Calculated properties

compound; functional; remark; result
melt-quenched amorphous Sn₀.₆₈Zn₀.₁₄Hf₀.₁₂Ge₀.₀₆O₁.₈₆; r2SCAN+rVV10; "a learned potential made the glass; this method failed its lab check; its conductivities tend to be low"; Allen-Feldman thermal conductivity at 600 K 0.924 W/m-K
amorphous Sn73Zr27 oxide; r2SCAN+rVV10; "a learned potential made the glass; this method failed its lab check; its conductivities tend to be low"; "Allen-Feldman thermal conductivity at 100 K 0.424 W/m-K; Allen-Feldman thermal conductivity at 150 K 0.582 W/m-K; Allen-Feldman thermal conductivity at 200 K 0.696 W/m-K; Allen-Feldman thermal conductivity at 250 K 0.777 W/m-K; Allen-Feldman thermal conductivity at 400 K 0.907 W/m-K; Allen-Feldman thermal conductivity at 500 K 0.946 W/m-K"
amorphous Nb51Ta49 oxide; r2SCAN+rVV10; "a learned potential made the glass; this method failed its lab check; its conductivities tend to be low"; Allen-Feldman thermal conductivity at 600 K 0.808 W/m-K
melt-quenched amorphous Si₀.₀₇Sb₀.₃₂Te₀.₆₁; r2SCAN+rVV10; "a learned potential made the glass; this method failed its lab check; its conductivities tend to be low"; "Allen-Feldman thermal conductivity at 100 K 0.138 W/m-K; Allen-Feldman thermal conductivity at 150 K 0.143 W/m-K; Allen-Feldman thermal conductivity at 200 K 0.145 W/m-K; Allen-Feldman thermal conductivity at 250 K 0.146 W/m-K; Allen-Feldman thermal conductivity at 400 K 0.147 W/m-K; Allen-Feldman thermal conductivity at 500 K 0.148 W/m-K"
melt-quenched amorphous Al₀.₅₄B₀.₂₆Si₀.₂O₁.₆; r2SCAN+rVV10; "a learned potential made the glass; this method failed its lab check; its conductivities tend to be low"; "Allen-Feldman thermal conductivity at 100 K 0.436 W/m-K; Allen-Feldman thermal conductivity at 150 K 0.639 W/m-K; Allen-Feldman thermal conductivity at 200 K 0.788 W/m-K; Allen-Feldman thermal conductivity at 250 K 0.897 W/m-K; Allen-Feldman thermal conductivity at 400 K 1.08 W/m-K; Allen-Feldman thermal conductivity at 500 K 1.15 W/m-K"
melt-quenched amorphous Zn₀.₂₉Sn₀.₂₈Zr₀.₂₂Al₀.₂₁O₁.₆₀₅; r2SCAN+rVV10; "a learned potential made the glass; this method failed its lab check; its conductivities tend to be low"; "Allen-Feldman thermal conductivity at 100 K 0.438 W/m-K; Allen-Feldman thermal conductivity at 150 K 0.603 W/m-K; Allen-Feldman thermal conductivity at 200 K 0.723 W/m-K; Allen-Feldman thermal conductivity at 250 K 0.808 W/m-K; Allen-Feldman thermal conductivity at 400 K 0.944 W/m-K; Allen-Feldman thermal conductivity at 500 K 0.986 W/m-K"
amorphous Al45Si30Y25 oxide; r2SCAN+rVV10; "a learned potential made the glass; this method failed its lab check; its conductivities tend to be low"; "Allen-Feldman thermal conductivity at 100 K 0.447 W/m-K; Allen-Feldman thermal conductivity at 150 K 0.638 W/m-K; Allen-Feldman thermal conductivity at 200 K 0.775 W/m-K; Allen-Feldman thermal conductivity at 250 K 0.872 W/m-K; Allen-Feldman thermal conductivity at 400 K 1.04 W/m-K; Allen-Feldman thermal conductivity at 500 K 1.09 W/m-K"
melt-quenched amorphous Sb–Se–S (50 at.% Sb, 25 at.% Se and 25 at.% S); r2SCAN+rVV10; "a learned potential made the glass; this method failed its lab check; its conductivities tend to be low"; Allen-Feldman thermal conductivity at 600 K 0.168 W/m-K